amorphous InGaZnO_x (In/Ga/Zn molar ratio 1/2/1), O atom (bonded to 2 Ga and 1 Zn; 3.08 Å from the defect) at an O vacancy holding one H (charge -1; as H on metal; the missing O was bonded to 3 Ga; nearest metals In at 1.6 Å, Zn at 1.7 Å, In at 2.6 Å, Ga at 2.7 Å and Zn at 3.9 Å) by r²SCAN (remark: such values missed their lab check; a learned potential made the glass; metals trap two of the electrons, and in HSE06 such forms are almost never as stable as charge +1) -> quadrupole coupling C_Q of ¹⁷O -4.46 MHz, field-gradient asymmetry η 0.79
GeBrI⁻ formation by electron attachment to gas-phase GeBrI$_{2}$ with loss of a neutral iodine atom by ωB97M-V//ωB97X-D3(BJ) (remark: not checked against measurements) -> thermochemical threshold energy at 0 K -0.90 eV
amorphous InGaZnO$_{4}$ generated with a cooling rate of 270 K/ps, defect-free by LAK ΔSCF on r2SCAN geometries (remark: such values missed their lab check; a learned potential made the glass) -> change in the mean binding-energy difference O 1s less In 3d (relative to crystalline In2O3, highest of 8 quenched samples) 0.21 eV, scatter (1σ) of the change in the mean binding-energy difference O 1s less In 3d (over 8 quenched samples) 0.08 eV, change in the mean binding-energy difference O 1s less Zn 2p (relative to crystalline ZnO, mean over 8 quenched samples) -0.35 eV, change in the mean binding-energy difference O 1s less Zn 2p (relative to crystalline ZnO, lowest of 8 quenched samples) -0.60 eV, change in the mean binding-energy difference O 1s less Zn 2p (relative to crystalline ZnO, highest of 8 quenched samples) -0.28 eV, scatter (1σ) of the change in the mean binding-energy difference O 1s less Zn 2p (over 8 quenched samples) 0.11 eV
O vacancy in the near-interface region of crystalline monoclinic HfO$_{2}$(001) on amorphous SiO$_{2}$, 5.9 Å into the monoclinic HfO2 from interface 1, at a site bonded to 3 Hf by TASK (remark: one site in one model; the same calculation in HSE06 missed its lab check) -> effective correlation energy U (charge +1) 0.49 eV, effective correlation energy U (charge 0) 1.37 eV, effective correlation energy U (charge -1) 0.08 eV
methylated amorphous SiO2 (a model of SiOCH), with 2.8 Si-CH3 and 1.4 OH per nm², reaction OH* + APTES → C9H22NO3Si* + H2O (APTES = (3-aminopropyl)triethoxysilane), 1.45 nm² cell, gas at 10 Pa by transition-state theory on rev-vdW-DF2//r2SCAN+rVV10 (remark: this method missed its lab check on sticking probabilities; one patch of a glass that a learned potential made; the slab may have a lower form; with estimated vibrations) -> log10 of the net rate per site in s⁻¹, ignoring competing reactions (150 °C) -9.2, log10 of the net rate per site in s⁻¹, ignoring competing reactions (250 °C) -8.5, log10 of the net rate per site in s⁻¹, ignoring competing reactions (350 °C) -8.1, log10 of the net rate per site in s⁻¹, ignoring competing reactions (450 °C) -7.8
gas-phase dissociative ionization e⁻ + GeMe2(vinyl) → GeMe(vinyl)⁺ + CH3 + 2 e⁻ by CCSD(T)//ωB97X-D3(BJ) (remark: not checked against measurements) -> thermochemical threshold energy at 0 K 9.95 eV
pristine molybdenum (110) substrate, Mo atom (in Cl4Mo; bonded to 4 Cl, and to 3 Mo of the surface) of the adsorbed product of the step MoCl5 → MoCl4* + Cl*, coverage 0.89 per nm² by RPBE ΔSCF on r2SCAN+rVV10 geometries (remark: not checked against measurements; the product may have lower forms; less sure for a transition metal in a compound) -> core-level Mo 3d5/2 binding-energy shift (relative to Mo bonded to 6 C in gaseous hexacarbonylmolybdenum, after adding the adsorbate-free surface's work function) -2.46 eV
amorphous InGaZnO_x (In/Ga/Zn molar ratio 2/1/2), O atom (bonded to 2 In and 2 Zn; 3.45 Å from the defect) at interstitial H (charge +1; as a hydroxyl; nearest metals In at 2.6 Å, Zn at 2.7 Å, In at 2.7 Å, In at 2.7 Å and In at 2.8 Å) by LAK on r2SCAN geometries (remark: such values missed their lab check; a learned potential made the glass) -> quadrupole coupling C_Q of ¹⁷O -1.52 MHz
tetragonal SnO$_{2}$ (P42/mnm) with 6.25% of the Sn atoms replaced by As (1.7×10²¹ cm⁻³), periodic array of neutral dopants, at the undoped r2SCAN lattice by r²SCAN (remark: not checked against measurements) -> change from spin-orbit coupling in the Fermi level's depth in the band (undoped host with as many electrons in rigid bands) -0.001 eV
O_i in a-In-Ga-Zn-O (In:Ga:Zn = 1:3:6), at a site where it rests at charge 0 as a peroxide ion, with O bonded to Zn at 2.04 Å, In at 2.27 Å, Zn at 2.34 Å, and O bonded to Zn at 1.99 Å, Zn at 2.12 Å by HSE (remark: a learned potential made the glass; not checked against measurements, and a related check on crystals missed; a single hole may be bound too weakly; one site in one model) -> transition level below conduction band (0/-1) 0.88 eV, transition level below conduction band (-1/-2) 1.26 eV, transition level above valence band (0/-1) 1.65 eV, transition level above valence band (-1/-2) 1.27 eV
amorphous In-Ga-O (In:Ga = 1:5) containing one interstitial O$_{2}$ molecule, charge 0, as a triplet O2 molecule, with O bonded to no metal, and O bonded to no metal by r²SCAN (remark: a learned potential made the glass) -> O-O bond length 1.207 Å, highest harmonic wavenumber of the defect's atoms, with the host held 1578 cm-1, mean Bader charge of that O -0.04 e
the reaction Ti(cyclo[CCHCHCHCH])Cl3* → TiCl3* + cyclo[CCHCHCHCH]* on Al-terminated γ-TiAl(110) by rev-vdW-DF2 -> Ti-C distance in the transition state (breaking bond) 3.36 Å, magnitude of the transition state's imaginary frequency (rigid slab) 12 cm-1, net Bader charge on the adsorbate in the transition state -2.47 e, zero-point correction to the forward barrier -0.03 eV
unimolecular decomposition of isolated OsCl⁺ to Os and Cl⁺ by ωB97M-V//ωB97X-D3(BJ) (remark: not checked against measurements; includes a large, rough spin-orbit shift) -> dissociation energy at 0 K 7.90 eV
beta-Si$_{3}$N$_{4}$ (0001) with 6.0 OH and 6.0 NH groups per nm², reaction Ru(dmbd)(CO)3 → Ru(dmbd)(CO)2* + CO (Ru(dmbd)(CO)3 = tricarbonyl(2,3-dimethylbutadiene)ruthenium), 1.50 nm² cell by r2SCAN+rVV10 (remark: this method missed its lab check on barriers; the slab has a lower form) -> activation barrier (from the adsorbed state) 1.55 eV, transition-state energy (relative to the separated reactants) 0.86 eV
the reaction Ta(HBr)(NH2)Br4* → Ta(NH2)Br4* + HBr* on N-terminated ε-TaN(10-11) by harmonic transition-state theory on optB88-vdW//rev-vdW-DF2 (remark: the same calculation in rev-vdW-DF2 missed its lab check on barriers; only an estimate, as no saddle converged; a reactant or product has no intact minimum; further bonds break past the saddle) -> log10 of the forward rate constant in s⁻¹ (200 °C) 12.4, log10 of the forward rate constant in s⁻¹ (300 °C) 12.4, log10 of the forward rate constant in s⁻¹ (400 °C) 12.4
gas-phase reaction Si(CH3)3(NHSi(CH3)3) + SiH3NHSiH3 → Si(CH3)3(N(SiH3)2) + Si(CH3)3(NH2), second reactant: a molecular model of an imide bridge; surface modeled: silicon nitride by ωB97M-V//ωB97X-D3(BJ) (remark: not checked against measurements) -> reaction enthalpy at 298 K -3.6 kJ/mol, Gibbs energy of reaction at 100 °C and 1 bar -3.6 kJ/mol, Gibbs energy of reaction at 200 °C and 1 bar -4.4 kJ/mol, Gibbs energy of reaction at 300 °C and 1 bar -5.3 kJ/mol, Gibbs energy of reaction at 400 °C and 1 bar -6.4 kJ/mol
H$_{2}$PO$_{4}$⁻-promoted hydrolytic scission of the Si–N bond of the Si3N4 model cluster Si(NH$_{2}$)$_{3}$-NH$_{2}$ in water, 3 further explicit waters, etchant at 1 mol/L, associative path by r2SCAN-D4/SMD//B3LYP-D4 (remark: this method missed its lab check; in ωB97M-V/SMD it lies below a neighboring minimum, so is no barrier from that side) -> Gibbs energy of the fourth transition state relative to the separated reactants (H transfer, 25 °C) -7.0 kJ/mol, Gibbs energy of the fifth transition state relative to the separated reactants (2 H transfers, 25 °C) -25.5 kJ/mol
HfO$_{2}$:Al (Pca2₁, 12.5% cation-site substitution, 3.12% of O sites vacant for charge balance), (001) film at -2% biaxial strain, one quasi-random Hf28Al4O62 cell by GGA-PBEsol (remark: not checked against measurements; a more distorted form of the stress-free polar phase is lower) -> mean static permittivity (at fixed strain) 22.5, static permittivity normal to the film (at fixed strain) 26.1, mean optical permittivity 4.92, static permittivity along the long axis a (at fixed strain) 18.5, static permittivity along b (at fixed strain) 23.0, static permittivity along the polar axis c (at fixed strain) 26.1
hexagonal lanthana, Ta at an interstitial site ($\mathrm{Ta_{i}}$) by r²SCAN (remark: this charge state isn't settled) -> Bader charge of the Ta atom (defect charge +2) 1.76 e
hydroxylated monoclinic ZrO$_{2}$(-111) facet bearing 4.5 bridging OH groups per square nanometer, reaction O-H* + MoOF4 → O-MoF4(OH)*, 1.33 nm² cell, gas at 10 Pa by transition-state theory on ωB97M-V//r2SCAN+rVV10 (remark: r2SCAN+rVV10 missed its lab check on sticking probabilities; includes a rearrangement of the surface; other bonds change too; with estimated vibrations) -> log10 of the rate constant of the reaction from the adsorbed state in s⁻¹ (250 °C) -4.0
C in place of one Sc atom 0.2 Å below the Al/Sc-terminated Al3Sc(111) surface, C relaxes off the site by BEEF-vdW on rescaled rev-vdW-DF2 geometries (remark: the same calculation in rev-vdW-DF2 missed its lab check on pure metals; metastable, as a structure with a displaced host atom lies lower) -> substitution energy (C taken from gaseous CH4 minus 2 H2, Sc returned to solid Sc) 4.24 eV, segregation energy (from the like site 4.9 Å deep, negative if this site is favored) -0.52 eV
silicon, Si interstitial ($\mathrm{Si_{i}}$), in its lowest form at each charge by HSE -> transition level above valence band (0/-1) 1.07 eV, pressure coefficient of the transition level's height above the valence band (0/-1) -10 meV/GPa, pressure coefficient of the transition level's depth below the conduction band (0/-1) -8 meV/GPa
rhombohedral PZT 50/50 (R3m, no. 160), Ru dopant on a Ti site ($\mathrm{Ru_{Ti}}$) by DD-RSH-CAM -> distance from the Ru atom to its nearest neighbour, O (charge -4) 1.88 Å, displacement of the Ru atom from the lattice site (charge -4) 1.02 Å
hydrogenated amorphous silicon, with 10% H (modelled as H12Si108), one NO molecule by PBE0-D3(BJ) on r2SCAN+rVV10 geometries (remark: not checked against measurements; a learned potential made the glass; the search can miss sites where the gas takes an electron or reacts; for the intact gas, which may also react with the glass; may be too low, as a cell with no path isn't counted; in some cells the gas reacts beyond the saddle) -> barrier to permeation (highest point of the easiest path through the glass, relative to the free gas, median from one cell) 1.28 eV, barrier to diffusion (highest point of the easiest path through the glass, relative to the lowest site, median from one cell) 1.30 eV